According to PBEsol ΔSCF on r2SCAN+rVV10 geometries, a surface Zr atom (bonded to 6 O, and to Cl of the adsorbate; 1.3 Å below the adsorbate-free surface's top heavy atom; one of 4 alike) beside the adsorbed product of the step TiCl3* → TiCl2* + Cl* (earlier: TiCl4 dissociates at its bond to Cl) on clean monoclinic ZrO2(-111) slab (0.75 nm⁻² coverage) (remark: its lab check passed, but had no case like this; its calibration, in a metal, may not carry over; the product may have lower forms; less sure for a transition metal in a compound) has a core-level Zr 3d5/2 binding energy (from the vacuum level of the adsorbate-free surface, calibrated to one measured line) of 186.59 eV.